| Formula | System | Theory | Shortest bond from adsorbate Si to surface Ru [Å] |
|---|---|---|---|
| SiH3(NMe2) adsorbed on Ru(0001), with a full layer of H in fcc hollows | molecularly adsorbed at 0.99 per nm² | rev-vdW-DF2 | 2.40 |